TaTiNb22 in C2/m, no. 12 was studied in SOGGA11 (remark: doubtful: it includes the strain energy of another functional's geometry), where its energy of mixing from TiNb11 and TaNb11 in the Cmmm structure equals -0.639 meV/atom.